| Formula | System | Functional | Remark | Result |
|---|---|---|---|---|
| H_i near the interfaces of the HfO₂/SiO₂/Si(001) stack | 1.0 Å into Si from interface 1, upper Si(001)/SiO₂ interface, 2 Si bonds at q = +1, 1 Si bonds at q = -1 | HSE06 hybrid DFT | one site in one model | net spin magnetic moment in charge state +1 0.00 Bohr magnetons; shortest bond distance from the H atom, to a neighbouring Si, charge state +1 1.575 Å; intrinsic atomic orbital (IAO) partial charge of H in charge state +1 -0.17 e |
| P_S in free-standing monolayer GaS | - | HSE06 hybrid DFT | such sites, shapes and spins missed their lab check | total spin moment, charge state +1 0.0 Bohr magnetons; nearest-neighbor P–Ga distance in charge state +1 2.29 Å; net Bader charge of P in the +1 charge state -0.65 e; total spin moment, charge state 0 1 Bohr magnetons; nearest-neighbor P–Ga distance in charge state 0 2.32 Å; net Bader charge of P in the 0 charge state -0.71 e |
| H interstitial near the amorphous Al₂O₃/bixbyite In₂O₃(001) interface | host a-Al₂O₃, depth from interface 2: 4.9 Å, bonded neighbors: 1 O at q = +1, 2 Al at q = -1 | HSE06 hybrid DFT | one site in one model | net spin magnetic moment in charge state +1 0.00 Bohr magnetons; shortest bond distance from the H atom, to a neighbouring O, charge state +1 0.961 Å; intrinsic atomic orbital (IAO) partial charge of H in charge state +1 0.40 e |
| interstitial O atom in the vicinity of the a-Al₂O₃/a-InGa₃Zn₂O₈ interface | 0.9 Å into the amorphous InGa3Zn2O8 from interface 2, bonded to 1 Al + 1 Ga + 1 O at charge +2, bonded to 1 Ga + 1 In + 1 Zn at charge -2 | HSE06 hybrid DFT | one site in one model | net spin magnetic moment in charge state +2 0.00 Bohr magnetons; minimum bond length at the O atom (O–O bond), charge state +2 1.47 Å; intrinsic atomic orbital (IAO) partial charge of O in charge state +2 -0.45 e |